Calculated properties

- LiMgTi2N (#156): DFT-PBEsol net spin moment 0.00 μ_B/atom
- zincblende InP (#216): DFT-r2SCAN ΔHf -0.38 eV per atom; vs observed: formation enthalpy -0.46 eV/atom (298 K)
- Ac2CdH2 (I4/mmm), wavelength: 633, thickness: 10: DFT-r2SCAN chroma in the L*a*b* color space 3, solar absorptance αs (flat surface) 50 %, visible light transmittance of a 10 nm thick film 27 %, hyperbolic bandwidth 0.00 eV
- ZnBeB2O5 (#14): DFT-r2SCAN ΔHf -2.46 eV per atom
- YAuS2 (#166): DFT-r2SCAN net spin moment 0.00 μ_B/atom
- Ca2Pd2In (C2/c): r2SCAN+rVV10 ΔHf -0.75 eV per atom
- CoCuBe2 (P4/mmm): DFT-r2SCAN V/N 8.9 Å³/atom
- Ni2Po2Br (#166): r2SCAN, from the Fermi surface mean intraband plasma frequency 3.51 eV
- β-CaSiO3 (#2): DFT-r2SCAN ΔHf -3.28 eV per atom; vs observed: formation enthalpy -390.9 kcal/mol, or -3.39 eV/atom (β-wollastonite)
- RbBiMo2O8 (#15): r2SCAN+rVV10 ΔHf -2.07 eV per atom
- CsLaSe2 (#166): r2SCAN+rVV10 net spin moment 0.00 μ_B/atom
- ZnGa3TiN5 (#20), temperature: 300: DFT-r2SCAN phonon thermal conductivity κph in the direction where it is highest, from the Boltzmann equation with r2SCAN at 300 K 62.94 W/(m K), κL (avg., isotopically pure, 300 K, r2SCAN-BTE) 61.07 W/(m K), 4ph scattering rate Γ_4ph normalised by the total rate for heat-carrying modes at 300 K (BTE with r2SCAN force constants) 4 %, mean free path above which phonons carry half of the heat at 300 K (Boltzmann transport, r²SCAN) 267.3 nm, aa component of the lattice thermal conductivity tensor at 300 K (BTE with r2SCAN force constants) 60.11 W/(m K), r2SCAN lattice thermal conductivity κL in the b direction at 300 K from the phonon Boltzmann equation 48.23 W/(m K)